{"compound": "CdBeSe2", "space_group": "I-42d", "system": "P on Se's site", "method": "the study of a defect (r²SCAN, against HSE06's band edges, with one trapped carrier's self-interaction removed)", "defect's formation energy in mid-gap, under the growth that favours it [eV]": 0.58}
{"compound": "magnesium gallium tin arsenide (MgGa2SnAs4)", "space_group": "I-42m", "system": "Si-on-As substitution", "method": "the study of a defect (r²SCAN+rVV10, against HSE06's band edges)", "defect's formation energy in mid-gap, under the growth that favours it [eV]": 1.47}